{"compound": "VHfGe", "system": "(001)-oriented film, ~7 Å thick, indexed on the ordered crystal's axes, outermost Ge replaced by Pb", "method": "MS2", "mean density of states in a window of roughly ±0.2 eV centred on E_F [states/eV per atom]": 1.199}
{"compound": "tetragonal Sn7Si", "space_group": "I-42m, #121", "method": "DFT (LDA)", "remark": "doubtful: the cell and its end members may not have kept one structure", "mixing enthalpy (reference states: Sn and Si, both in space group I41/amd) [meV/atom]": 55.56}
{"compound": "monoclinic Mo3WSeS5Te2", "space_group": "Pm, #6", "method": "GW (G0W0@PBE)", "calculated electronic band gap [eV]": 0.87}
{"compound": "Si", "system": "neutral monovacancy (V_Si), 32-atom supercell, elemental reference states", "lab value": "Si (Fd-3m): vacancy formation energy 4 eV (single crystal, approximate value, deduced from VH4 complex concentration, quenching of hydrogen-doped samples)", "method": "DFT-PBEsol", "ΔE_f [eV]": 3.71}
{"compound": "NiPSe2S", "system": "isolated sheet", "method": "DFT-HSE06", "remark": "not the ground state", "max. atomic spin moment m_s [μB]": 1.515}
{"compound": "Sb2Ga2Se4TeS", "space_group": "Pm", "method": "PBE+D3(BJ)", "mean density of states in a window of roughly ±0.4 eV centred on E_F [states/eV per atom]": 0.242}
{"compound": "chalcopyrite CdSnAs2", "space_group": "I-42d", "system": "(110) surface, 4.3 Å film", "method": "PBE+D3", "remark": "doubtful: it includes the strain energy of another functional's geometry", "γ_surf [J/m²]": 0.56}
{"compound": "monoclinic MgCaC4", "space_group": "Cm, #8", "system": "neutral carbon monovacancy (V_C) (site 4 of 4), supercell size: 24 atoms", "method": "DFT-r2SCAN", "net spin magnetization integrated over the cell [μB]": 2, "max. atomic spin moment m_s [μB]": 0.763}
{"compound": "1T-PtSe2", "space_group": "P-3m1, #164", "system": "isolated sheet, 2L", "method": "rev-vdW-DF2", "CBM depth below vacuum [eV]": 4.86}
{"compound": "tetragonal BiLa4Sb", "space_group": "I4mm, #107", "system": "arsenic incorporated on the antimony sublattice (As_Sb), sublattice concentration 1/5", "method": "DFT-PBE", "mean density of states in a window of roughly ±0.4 eV centred on E_F [states/eV per atom]": 1.202}
{"compound": "gamma-InSe", "system": "cadmium incorporated on the indium sublattice (Cd_In) (site 1 of 2), sublattice concentration 1/14", "method": "r²SCAN+D3(BJ)-ATM", "substitutional energy [eV]": 0.87}
{"compound": "C11b Cr2Al", "space_group": "I4/mmm", "system": "(100) surface, 4.4 Å film", "method": "DFT-r2SCAN", "remark": "doubtful", "workfunction [eV]": 4.00}
{"compound": "monoclinic LiH2N", "space_group": "C2, #5", "system": "zinc incorporated on the lithium sublattice (Zn_Li) (4-fold site), sublattice concentration 1/8", "method": "optB88-vdW", "substitutional energy [eV]": 2.70}
{"compound": "wurtzite InP", "system": "(10-10) facet, 7.3 Å slab", "lab value": "InP (zinc blende, F-43m): electron affinity 4.38 eV (300 K)", "method": "HSE06@PBE", "CBM depth below vacuum [eV]": 3.86}
{"compound": "orthorhombic Mg3Au2AgY3", "space_group": "Amm2, #38", "method": "DFT-r2SCAN", "average distance from Au to its 6 nearest neighbors [Å]": 2.896}
{"compound": "orthorhombic CSi2", "space_group": "Imma, #74", "method": "DFT-PBEsol", "E_f [eV per atom]": 0.37}